Computed values

With r2SCAN with spin-orbit coupling, we obtain for CuAlTeS in Cc a VBM spin splitting (r2SCAN) of 0.000 meV, a coefficient of the k-linear term in the valence-band-edge spin splitting calculated with r2SCAN of 0.19 eV Å, a proportion of Rashba-type spin texture at the VB edge calculated with r²SCAN of 55 %, a proportion of spin along one axis at the top of the valence band (r2SCAN meta-GGA) of 61 % and an overall uniaxial spin fraction at the valence band maximum in r²SCAN of 61 %.
With r²SCAN, we obtain for ZrNbB2 in Amm2 a magnetic moment of 0.00 Bohr magnetons per atom.